When SbGaS$_3$ [R3m, no. 160] is calculated with r2SCAN+D3(BJ), the atomic volume is 21 Å^3/atom.
When CrRhPd6 [P4/mmm] is calculated with DFT-r2SCAN (remark: doubtful), the atomic volume is 15 Å^3/atom.
When MgCd2HgTe4 [P3m1] (P3m1 order with 10% unlike pairs) is calculated with SevenNet-0 (machine-learned potential), the atomic volume is 36 Å^3/atom.
When MgTaPtAu [P4mm] is calculated with DFT-r2SCAN, the atomic volume is 17 Å^3/atom.